compound  theory  computed band gap in the Hubbard-I approximation (zero or set by a 4f level) [eV]
λ-EuBO3  PBEsol with Hubbard-I f levels  3.1